DFT results

r2SCAN meta-GGA predicts that langbeinite-type Be3Ca2Cs2F12 has a mean Bader charge (Cs) of 0.94 e, a mean Bader charge (Ca) of 1.71 e, a mean Bader charge (Be) of 1.78 e and a mean Bader charge (F) of -0.89 e. r2SCAN meta-GGA predicts that orthorhombic silver aluminate has a mean Bader charge (Ag) of 0.61 e, a mean Bader charge (Al) of 2.57 e and a mean Bader charge (O) of -1.59 e. r2SCAN+rVV10 gives Ca2GaScTe5 (space group No. 36) a mean Bader charge (Ca) of 1.50 e, a mean Bader charge (Sc) of 1.70 e, a mean Bader charge (Ga) of 0.66 e and a mean Bader charge (Te) of -1.07 e. r2SCAN+rVV10 predicts that K2PbTe6Th2 (space group No. 12) has a mean Bader charge (K) of 0.80 e, a mean Bader charge (Pb) of 0.80 e, a mean Bader charge (Th) of 2.06 e and a mean Bader charge (Te) of -1.09 e. r2SCAN meta-GGA gives Ca5Ga9 (space group No. 63) a mean Bader charge (Ca) of 1.33 e and a mean Bader charge (Ga) of -0.74 e. r2SCAN meta-GGA predicts that Pd6SbTe2 (space group No. 107) has a mean Bader charge (Pd) of -0.16 e, a mean Bader charge (Sb) of 0.61 e and a mean Bader charge (Te) of 0.18 e. r2SCAN+U predicts that K3Cr3TiO8 (space group R-3m) has a mean Bader charge (K) of 0.84 e, a mean Bader charge (Cr) of 1.84 e, a mean Bader charge (Ti) of 2.35 e and a mean Bader charge (O) of -1.29 e. r2SCAN meta-GGA predicts that Ac2O2(O2) (space group C2/m) has a mean Bader charge (Ac) of 2.27 e and a mean Bader charge (O) of -1.13 e. r2SCAN+rVV10 gives Cs2Bi8Se13 (space group P21/m) a mean Bader charge (Cs) of 0.80 e, a mean Bader charge (Bi) of 1.11 e and a mean Bader charge (Se) of -0.81 e. r2SCAN meta-GGA predicts that Hf2Zn3Zr (space group No. 123) has a mean Bader charge (Hf) of 1.07 e, a mean Bader charge (Zr) of 1.08 e and a mean Bader charge (Zn) of -1.08 e. r2SCAN+rVV10 gives WO(SO4)2 (space group P21/c) a mean Bader charge (W) of 3.04 e, a mean Bader charge (S) of 4.03 e and a mean Bader charge (O) of -1.23 e. r2SCAN meta-GGA gives AlMgPt2Sr2 (space group No. 72) a mean Bader charge (Sr) of 1.31 e, a mean Bader charge (Mg) of 1.50 e, a mean Bader charge (Pt) of -2.92 e and a mean Bader charge (Al) of 1.73 e.